Calculated properties

hexagonal americium trichloride (AmCl3) (space group P63/m), (0001)-oriented surface, t_film = 8.2 Å
functional: PBEsol+U
magnetic moment per atom: 1.50 Bohr magnetons per atom

tetragonal Hf12Al3Sn (space group P4/mmm), neutral tin-on-aluminum antisite (site 2 of 2), supercell size: 32 atoms
functional: DFT-r2SCAN
average outward displacement of the defect's nearest neighbors: 0.030 Å
largest displacement magnitude among host-lattice atoms: 0.051 Å

tetragonal TiMo2 (space group I4/mmm), (110)-oriented surface, t_film = 4.4 Å
functional: DFT-HSE06
N(E) within ~0.2 eV of EF: 0.914 states/eV per atom

monoclinic HfTi3Pd4In2Sb2 (space group C2)
functional: DFT-r2SCAN
harmonic average of the effective mass of holes over crystal directions: 0.885 m_0

orthorhombic Hf2GeSiO8 (space group Cmmm), neutral native oxygen interstitial, pure-element reservoirs, 24-atom supercell
functional: DFT-PBEsol
E_f: 1.06 eV

tetragonal HfNi4P2 (space group P42/mnm), neutral phosphorus-on-nickel antisite, supercell size: 28 atoms
functional: DFT-PBEsol
N(E) within ~0.4 eV of EF: 0.588 states/eV per atom

SrFe2P4 (space group I4/mmm), neutral P-on-Fe antisite, 28-atom cell
functional: N12
N(E) within ~0.4 eV of EF: 0.505 states/eV per atom

tetragonal barium aluminum niobate (Ba2AlNbO6) (space group P4/mmm), neutral vacant barium site, supercell size: 30 atoms
functional: DFT-r2SCAN
total spin moment ms of the cell: 2 μB
maximum site-projected spin moment: 0.380 μB

tetragonal Al3B2As5 (space group I-4m2), neutral vacant boron site, pure-element reservoirs, 50-atom supercell
functional: PET-OMat-S+D3(BJ) (machine-learned potential)
E_f: 1.19 eV

orthorhombic CaRh2B2 (space group Fddd)
functional: r2SCAN+SOC
N(E) within ~0.2 eV of EF: 0.181 states/eV per atom

orthorhombic AuSn4Sb3 (space group Pmn21), neutral tin-on-gold antisite, supercell size: 32 atoms
functional: DFT-r2SCAN
N(E) within ~0.4 eV of EF: 0.279 states/eV per atom

trigonal CaIrSn (space group P31m), indium at the tin position, 1/9 substitution
functional: r2SCAN+D3(BJ)+SOC
N(E) within ~0.4 eV of EF: 0.486 states/eV per atom

orthorhombic ScHfPd4Si2 (space group Amm2), arsenic at the silicon position (next to 6 Pd and 3 Sc), 1/8 substitution
functional: DFT-r2SCAN
N(E) within ~0.4 eV of EF: 0.440 states/eV per atom

Pd4Ga3Ge (space group R3)
functional: HISS
N(E) within ~0.4 eV of EF: 0.180 states/eV per atom

tetragonal TaW4Mo5 (space group P4/mmm)
functional: DFT-HSE06
remark: doubtful
N(E) within ~0.2 eV of EF: 0.481 states/eV per atom

tetragonal CdHg4Se4Te (space group I-4m2), (100)-oriented surface, t_film = 8.8 Å
functional: DFT-PBEsol
γ_surf: 0.20 J m⁻²